Calculations on TaHfS2Se2 (C2/m) with HSE06+D3(BJ) yield a density of states within about 0.4 eV of the Fermi level of 0.282 states/eV per atom. Calculations on a neutral Zr monovacancy (V_Zr) (site 4 of 5) in Al3Zr12Sc (P4/mmm) (supercell of 32 atoms) with r2SCAN meta-GGA yield a density of states within about 0.4 eV of the Fermi level of 1.002 states/eV per atom. With r2SCAN meta-GGA, we obtain for a neutral C vacancy (site 1 of 2) in Si5C3 (I-42m) (40-atom cell) a mean outward shift of the defect site's first shell of neighbours of 0.046 Å and a largest shift of a host atom of 0.148 Å. Calculations on Cu2ScYO4 (P-3m1) with MACE-MPA-0+D3(BJ) (machine-learned potential) (remark: without LO-TO splitting) yield a highest zone-center phonon frequency of 732 cm⁻¹. Calculations on Rh7Nb3 (C2/m) with SevenNet-0 (machine-learned potential) yield a shear modulus (Hill average) of 42.03 GPa, a Young's modulus (Hill average) of 118.9 GPa, a Poisson's ratio (Hill average) of 0.414, a longitudinal speed of sound in a polycrystal of 5.137 km/s, a transverse speed of sound in a polycrystal of 1.967 km/s and an elastic Debye temperature of 267.7 K. Calculations on the (0 0 1) facet of Nb2MgS4 (Pnnm) (6.7 Å slab) with GGA-PBEsol yield a calculated band gap of 0.00 eV. Calculations on Al3AuY3Ge2 (P-62m) with PET-MAD-S 1.6 (machine-learned potential) yield a formation energy of -0.82 eV per atom. Calculations on Y substituting for Sr in Sr2Pd4In3Ga (P-4m2) (1 in 8) with r2SCAN meta-GGA yield a substitution energy of 0.20 eV. Calculations on a Re-on-Ta substitution (Re_Ta) (site 2 of 2) in V2Ta2SrO11 (Cm) (site fraction 1/4) with N12 (remark: doubtful: it includes the strain energy of another functional's geometry) yield a substitution energy of 5.68 eV. With HSE06 hybrid DFT, we obtain for the (10-10) surface of YNiSn (P-62m) (12.5 Å film) a calculated band gap of 0.00 eV. With PBEsol+DMFT, we obtain for the (0 0 1) facet of TiErSi (P4/nmm) (7.5 Å slab) (remark: 4f levels left out) a calculated band gap of 0.00 eV. With GW (G₀W₀@HSE06), we obtain for K2HgSnTe4 (I-42m) a calculated band gap of 1.66 eV. With HSE06 hybrid DFT, we obtain for ZrTiV2Mo4N8 (C2/m) a calculated band gap of 0.00 eV. With r2SCAN+rVV10, we obtain for Mo4Se3Te5 (Pm) a lattice constant a of 5.971 Å, a lattice constant b of 3.452 Å and a lattice constant c of 14.02 Å. With MACE-MPA-0 (machine-learned potential), we obtain for Ti3V5Cr16 (P-43m) a volume of 13.0 Å³ per atom. With r2SCAN+rVV10, we obtain for CdCo2Si (Cmmm) a density of states within about 0.4 eV of the Fermi level of 0.571 states/eV per atom. Calculations on the (0001) facet of Sn2Pd4Mg (R-3m) (21.7 Å slab) with r2SCAN meta-GGA yield a work function of 4.34 eV. Calculations on the (0 0 1) facet of Fe4ScSi2 (P4_2/mnm) (3.7 Å slab) with GGA-PBEsol yield a surface energy of 2.70 J/m². With HISS, we obtain for CuC3NH4I (P-1) a calculated band gap of 2.49 eV. Calculations on Nb4Ta3N7 (Amm2) with mBEEF yield a density of states within about 0.4 eV of the Fermi level of 0.100 states/eV per atom. Calculations on a Sn-on-Al substitution (Sn_Al) (site 1 of 5) in Al5InP4Sb2 (P3m1) (site fraction 1/15) with PET-OMat-S (machine-learned potential) yield a substitution energy of 1.55 eV. Calculations on a neutral Ni monovacancy (V_Ni) in NiCo4Nb (F-43m) (supercell of 24 atoms) with HSE06 hybrid DFT yield a density of states within about 0.4 eV of the Fermi level of 0.408 states/eV per atom, a spin polarisation near the Fermi level of -24.94 %, a net spin moment of the cell of 24.81 μB and a largest spin moment on one atom of 2.010 μB. With GGA-PBEsol, we obtain for Ca substituting for Nb (5-fold site) in γ-Nb4N3 (I4/mmm) (1 in 20) a substitution energy of 0.46 eV. Calculations on SnZn2Si2O8 (C2/m) with r2SCAN meta-GGA yield a lattice constant a of 12.64 Å, a lattice constant b of 2.999 Å and a lattice constant c of 9.729 Å.